Calculated properties

BiSbAlS4I (space group Cm, No. 8)
functional: r2SCAN+rVV10
computed Eg: 1.60 eV

Zr2As (space group I4/mmm, No. 139), pressurized to 16 GPa
functional: PBEsol
wavenumber of the lowest-lying optical phonon at the Brillouin zone centre (negative if imaginary): 108.8 1/cm

Au2Al (space group Cmmm, No. 65)
functional: PBEsol
mean atomic volume: 16.3 Å³ per atom

YGaH6 (space group R-3m, No. 166), under biaxial strain of -1% in the (0001) plane
functional: LDA
density of states within about 0.2 eV of the Fermi energy: 0.109 states/eV per atom

BaGaPO (space group P3m1, No. 156)
functional: PBEsol
ΔEf: -1.55 eV per atom

plutonium(III) chloride (space group P63/m, No. 176), under biaxial strain of +4.5% in the (0001) plane
functional: PBEsol
lattice parameter along the a axis: 7.616 angstrom
length of lattice vector c: 4.000 angstrom
density: 5.792 g cm⁻³
average nearest-neighbour interatomic distance: 2.807 angstrom
minimum first-shell distance around Pu: 2.807 angstrom
distance from plutonium to the furthest atom in its first coordination sphere: 3.011 angstrom
experiment: unstrained PuCl3 (hexagonal, P63/m): a = 7.394, c = 4.243 Å, density 5.708 g/cm³

SrZrSi2O7 (space group C2, No. 5)
functional: SevenNet-l3i5 (machine-learned potential)
ΔEf: -3.04 eV per atom

L10 titanium monoaluminide
functional: EAM (force field)
mean atomic volume: 17.4 Å³ per atom

CoI3 (space group R-3, No. 148), pressurized to 4.5 GPa
functional: rVV10
computed direct gap Eg,dir: 0.573 eV

In5AlAs6 (space group Pmm2)
functional: HSE06
computed Eg: 0.70 eV

CdSc4C2S (space group P-6m2, No. 187)
functional: PET-OMat-S (machine-learned potential)
Voigt–Reuss–Hill shear modulus: 44.56 GPa
Young's modulus E in the Hill approximation: 112.3 GPa
elastic modulus C11: 182.1 GPa
elastic modulus C12: 48.98 GPa
elastic modulus C13: 30.30 GPa
elastic modulus C33: 131.8 GPa

SrCd2Sn2 (space group I4/mmm, No. 139)
functional: MS-B86bl
density of states within about 0.2 eV of the Fermi energy: 0.421 states/eV per atom

AlScIn2N4 (space group R-3m)
functional: PBEsol
elastic Debye temperature θD: 620.8 K

WMoPd4 (space group P4/mmm, No. 123)
functional: SOGGA
ΔEf: -0.11 eV per atom

Ga4PBi3 (space group R3m, No. 160)
functional: PET-MAD-S 1.6 (machine-learned potential)
bulk modulus B0: 47 GPa

NaZnCl3 (space group R-3, No. 148)
functional: HISS
remark: without LO-TO splitting
top zone-centre optical mode: 263 1/cm